First-principles data

RS-DDH gives Al7 As3 P2 Sb2 (R3m, rhombohedral) a computed max. energy gap near EF of 0.954 eV and a computed HOMO-LUMO energy gap ΔEHL of 0.954 eV.